Pb2CGe (P3m1) by PET-MAD-S 1.6 (machine-learned potential) → elastic stiffness coefficient c44 20.62 GPa, Poisson's ratio (Voigt–Reuss–Hill average) 0.314, longitudinal wave speed cL in a polycrystal 3.246 km s⁻¹, vt (polycrystal) 1.691 km s⁻¹, elastic Debye temperature θD 191.8 K
B2CTe (I-42d) by PET-OMAD-S (machine-learned potential) → elastic stiffness coefficient c44 164.1 GPa, Poisson's ratio (Voigt–Reuss–Hill average) 0.189, longitudinal wave speed cL in a polycrystal 7.837 km s⁻¹, vt (polycrystal) 4.851 km s⁻¹, elastic Debye temperature θD 708.2 K